Calculated properties

Task: estimate the DFT-PBEsol result for the (001) surface plane of CrB-type SiZr (9.4 Å thick film).
Answer: work function 3.6 eV

Task: estimate the DFT-PBEsol result for the (100) surface plane of tetragonal CaO$_{6}$SrTi$_{2}$ (I$\bar{4}$2m, no. 121) (8.2 Å thick film).
Answer: electron affinity 3.5 eV

Q: What does PET-OMat-S (machine-learned potential) give for orthorhombic PdSi$_{2}$Ti (Pmn2$_{1}$, no. 31)?
A: The volume is 15 Å³/atom.

Q: What does HSE06@PBE give for a freestanding sheet of GaSe?
A: The calculated widest gap near the Fermi level is 2.811 eV and the calculated gap between filled and empty levels is 2.811 eV.

Task: estimate the DFT-PBEsol result for the (111) surface plane of vacancy-ordered double perovskite Cl$_{6}$Rb$_{2}$W (22.7 Å thick film).
Answer: work function 4.0 eV

Task: estimate the DFT-PBEsol result for Sn incorporated on the Sb sublattice in CuPt-ordered AsIn$_{2}$Sb (1/7 substitution).
Answer: substitution energy 0.7 eV

Q: What does DFT (LDA) give for tetragonal AlN$_{2}$Sc (P4/mmm, no. 123)?
A: The highest zone-centre vibration of the computed cell is 647.2 cm⁻¹ and the energy of mixing from ScN and AlN in the Fm-3m structure is 195.4 meV/atom.

Q: What does DFT-PBEsol give for the (010) surface plane of orthorhombic NiPdSi$_{2}$ (Pmn2$_{1}$, no. 31) (16.1 Å thick film)?
A: The mean distance to the nearest neighbour is 2.332 Å, the distance between the film's outermost nuclei is 14.95 Å and the shortest distance between two atoms is 2.256 Å.

Q: What does DFT-PBEsol give for cubic spinel Ge$_{2}$N$_{4}$Si?
A: The formation energy is -0.4 eV/atom.

Q: What does DFT-PBE give for Pd on a lattice site in fcc Ag (with 6.25% palladium)?
A: The density of states within about 0.4 eV of the Fermi level is 0.288 states/eV per atom.

Q: What does DFT-PBEsol give for ZrSn2PtSe8 (P2/m)?
A: The calculated smallest direct gap is 0.353 eV.

Experimentally, GeTe (R3m) has an electron affinity of 4.2 eV (2e+20 carriers per cm³, from Al-Al2O3-GeTe junction, tunnelling).
Task: estimate the rev-vdW-DF2 result for a sheet of GeTe (Ibam) (1 layer).
Answer: electron affinity 4.8 eV

Task: estimate the WC result for the (11$\bar{2}$0) surface plane of CuPt-ordered AlAs$_{2}$Ga (8.1 Å thick film).
Answer: ionization energy 5.1 eV

Q: What does optB88-vdW give for monoclinic HfO$_{8}$Ti$_{2}$Zr (Pm, no. 6) (remark: doubtful)?
A: The mean electron effective mass is 1.67 m_e.

As measured, O2Te (P43212) has a = 4.81, c = 7.613 Å (paratellurite, tetragonal) and a density of 5.99 g/cm³ (paratellurite, 298 K).
Q: What does DFT-PBEsol give for tetragonal O$_{2}$Te (P4$_{3}$2$_{1}$2, no. 96)?
A: The lattice constant a is 4.812 Å, the lattice constant c is 7.455 Å, the density is 6.140 g/cm³, the mean distance to the nearest neighbour is 1.902 Å and the shortest distance between two atoms is 1.902 Å.

Task: estimate the DFT (LDA) result for monoclinic Al$_{4}$Ir$_{2}$Pt (C2/m, no. 12).
Answer: density of states within about 0.4 eV of the Fermi level 0.482 states/eV per atom